First-principles data

Task: estimate the one-shot HSE06 on r2SCAN+rVV10 orbitals and geometries result for a freestanding (001)-oriented antipolar Pbca HfO2 thin film with a thickness of 2 cation layers (indices defined for lattice constants 10.0, 5.2, 5.0 Å, nothing adsorbed) (remark: not checked against measurements).
Answer: parent-crystal ΔE vs. bulk monoclinic (P21/c) 56.9 meV per cation

Task: estimate the LDA on r2SCAN+rVV10 geometries result for a (111) slab in vacuum with 4 cation layers cleaved from bulk cubic ZrO2 (space group P-43m) (symmetry-restricted, without adsorbates) (remark: not checked against measurements).
Answer: parent-crystal ΔE vs. bulk monoclinic (P21/c) 65.1 meV per cation